Within PBEsol ΔSCF on HSE06 geometries, an O atom (bonded to 2 Al at 1.72 to 1.93 Å and 1 In at 2.11 Å; 2.4 Å from the defect's centre; 0.9 Å into the amorphous Al2O3 from the interface) at an O vacancy (charge +2; 0.1 Å into the amorphous In3GaZn2O8 from the interface) in a stack of amorphous Al2O3 on an amorphous In3GaZn2O8 substrate (remark: atoms' shifts narrowly missed their lab check; one small model of the interface; includes a wider rearrangement of the stack; atoms move off their sites) is found to have a core-level O 1s binding-energy shift (relative to the mean line inside the amorphous Al2O3 without the defect) of -0.17 eV, an initial-state part of the O 1s shift (relative to the mean line inside the amorphous Al2O3 without the defect) of 0.38 eV and a final-state (screening) part of the O 1s shift (relative to the mean line inside the amorphous Al2O3 without the defect) of -0.55 eV.

Within ωB97M-V/C-PCM//B3LYP-D4, the aqueous-phase oxidation of InCl2(H2O)-SbH2 (a model cluster for InSb) with Br2 at the In-Sb bond (3 further explicit waters, etchant at 1 mol/L, multistep oxidation) (remark: this method missed its lab check; includes the metal's uptake of water; the metal may hold too few waters) is found to have a Gibbs energy of the reactant complex relative to the separated reactants (25 °C) of 11.7 kJ/mol, a Gibbs energy of the intermediate relative to the separated reactants (with the bond whole and no new group other than water on the metal after the oxidant has split, 25 °C) of -173.3 kJ/mol and a Gibbs energy of the product complex relative to the separated reactants (25 °C) of -236.8 kJ/mol.